DFT results

## O interstitial in amorphous In2O3, averaged over sites
HISS + transition-state theory with r²SCAN prefactors results
remark: a learned potential made the glass; not checked against measurements; it may sooner change its charge at most sites; a lower hop is often missed; leaves out hops that are too fast for the theory, which lowers the mean
log10 of the lowest-barrier hop's rate per second (charge -2, the spare oxide ion moves on, at 100 °C): -0.4
log10 of the lowest-barrier hop's rate per second (charge -2, the spare oxide ion moves on, at 250 °C): 3.5
log10 of the lowest-barrier hop's rate per second (charge -2, the spare oxide ion moves on, at 400 °C): 5.6